DFT results

r2SCAN+U gives Mn5Ti3O16 (Cm) a NV (300 K) of 5.2e+20 cm^-3, a separation of the two highest valence bands in the VBM spin channel of 0.02 eV and an energy offset to the valence-band maximum of the other spin channel of 0.06 eV.
r2SCAN predicts that Na2ZnRh2O6 (C2/m, No. 12) has a NV (300 K) of 4.6e+19 cm^-3, a separation of the two highest valence bands in the VBM spin channel of 0.30 eV and an energy offset to the valence-band maximum of the other spin channel of 0.32 eV.